Computed values

Calculations on a surface Mo atom (bonded to 10 Mo, and to Cl and Si of the adsorbate; 0.1 Å above the adsorbate-free surface's top heavy atom; one of 5 alike) beside reacted Si2Cl6 (split into 2 × ClSi (on Mo) and 4 × Cl (on Mo)) on bare (110)-oriented molybdenum surface (adsorption density 0.89 nm⁻²) with PBEsol ΔSCF on r2SCAN+rVV10 geometries (remark: its lab check passed, but had no case like this; other products may be lower) yield an EB(Mo 3d5/2) (EF = 0, calibrated to one experimental line) of 227.85 eV and a Mo 3d5/2 core-level shift with respect to the substrate line of -0.05 eV.